Simulation summary

layered hexagonal (held flat) AlN with Sc on 41.7% of the cation sites (clamped to the wurtzite phase's (0001) plane at +3% biaxial strain, one quasi-random Al28Sc20N48 cell) was studied in LDA (remark: not checked against measurements), where its lattice constant a equals 3.401 Å and its lattice constant c equals 4.291 Å.